formula, symmetry, system, theory, remark, result, expt.
KBaPSe4, Pnma, -, r2SCAN+rVV10, -, formation enthalpy -1.21 eV atom⁻¹, -
Zr2NbSi2, P4/mbm, (201) surface, r²SCAN, -, surface energy 2.17 J m⁻², -
zinc-blende cadmium(II) selenide, -, temperature: 300, Boltzmann equation in r2SCAN+rVV10, -, "average lattice thermal conductivity at room temperature from the Boltzmann transport equation with r2SCAN 7.10 W/m-K; r2SCAN BTE phonon thermal conductivity κ_ph in the direction of poorest heat conduction at room temperature 7.10 W/m-K; lattice thermal conductivity anisotropy ratio κ_max/κ_min at room temperature (BTE, r2SCAN) 1.00; r2SCAN+vdW average phonon linewidth-to-frequency ratio at room temperature 2.6 %; coherence fraction κ_C/(κ_P + κ_C) at room temperature in vdW-corrected r2SCAN 1.75 %", CdSe (P63mc): thermal conductivity 0.063 W/(cm K) (300 K)
Gd4Te7, P-42m, temperature: 300, r²SCAN, "without scattering by electrons or spins; metallic, and in good metals electrons carry most of the heat; the lattice part leaves out scattering by electrons, so may be too high", "maximum directional lattice thermal conductivity at room temperature from the Boltzmann transport equation with r2SCAN 2.90 W/m-K; directionally averaged lattice thermal conductivity κ_l at room temperature for a monoisotopic composition (Peierls–Boltzmann equation, r2SCAN) 2.72 W/m-K; r2SCAN phonon thermal conductivity in the a direction at room temperature from Boltzmann transport theory 2.90 W/m-K; b-axis lattice thermal conductivity at room temperature from the Boltzmann transport equation with r2SCAN 2.90 W/m-K; c-axis phonon thermal conductivity κ_ph at room temperature (Boltzmann transport equation, r²SCAN meta-GGA) 2.19 W/m-K", -
Ti3Ta, Imm2, -, r²SCAN, -, theoretical band-gap energy 0.00 eV, "Ti3Ta (phase not stated): band gap 0 eV (a metal, no gap)"
Bi4As2S3, P-3m1, -, r2SCAN+rVV10, -, shear modulus of elasticity 20 GPa; elastic modulus (E) 52 GPa, -
AcBi, Fm-3m, -, HSE06, -, theoretical band-gap energy 0.00 eV, -
SrPd2Sb2, P4/nmm, -, r²SCAN, -, atomic volume 23.5 A^3/atom, -
FeSbS, P21/c, -, HSE06, -, theoretical E_g (direct) 1.70 eV, -
stannite Cu2HgSnSe4, I-42m, -, "r2SCAN, with independent particles", -, imaginary refractive index k of the film at 365 nm 1.19; n_film(365 nm) 3.04, -
BaNb2O6, Pmma, (001) surface, r²SCAN, perhaps lowered by a distortion, surface energy 0.84 J m⁻², -
CuMg2InSe4, Pmn21, -, r2SCAN+rVV10, -, atomic volume 25.2 A^3/atom, -
YPtGe2, Immm, -, r²SCAN, -, maximum zone-center phonon frequency without the nonanalytic correction 275 cm-1; wavenumber of the softest optical phonon 55 cm-1; ν(Y) for oscillation in unison with its own images 132.7 cm-1, -
AgCuAl2Se4, I-42m, (001) surface, r²SCAN, may be polar, surface energy 1.07 J m⁻², -
SbP2O7, P21/c, (100) surface, r²SCAN, perhaps lowered by a distortion, surface energy 0.88 J m⁻², -
Mg6AlO8, Fm-3m, -, r2SCAN+rVV10, -, formation enthalpy -2.90 eV atom⁻¹, -